near-interfacial V_O defect with one N atom added, a-HfO2 on a-InGaZn4O7, in the amorphous InGaZn4O7, 0.9 Å away from interface 2 by HISS (remark: one site in one model; not checked against measurements) => energy required to remove the N atom to a free neutral atom at fixed defect charge 0 3.69 eV, binding energy of N relative to a free N atom (positive if bound), Fermi level at the CBM of amorphous InGaZn4O7 5.00 eV
near-interfacial V_O defect with one N atom added, a-Al2O3 on a-InGaZnO4, in the amorphous Al2O3, 5.1 Å away from interface 2 by r²SCAN (remark: one site in one model; includes a wider rearrangement of the stack; a lower structure may be missing; not checked against measurements) => energy required to remove the N atom to a free neutral atom at fixed defect charge +2 1.42 eV, binding energy of N relative to a free N atom (positive if bound), Fermi level at the CBM of amorphous InGaZnO4 2.09 eV
an O vacancy with added N near the interface of amorphous SiO2 on amorphous InGaZnO4, 0.3 Å into the amorphous SiO2 from interface 1 by r²SCAN (remark: one site in one model; includes a wider rearrangement of the stack; not checked against measurements) => energy required to remove the N atom to a free neutral atom at fixed defect charge +1 4.62 eV
near-interfacial V_O defect with one N atom added, a-Al2O3 on a-InGa3Zn2O8, in the amorphous Al2O3, 0.4 Å away from interface 2 by HSE06 (remark: one site in one model; a nearby site is lower; a lower state of another sort isn't counted; not checked against measurements) => energy required to remove the N atom to a free neutral atom at fixed defect charge 0 5.05 eV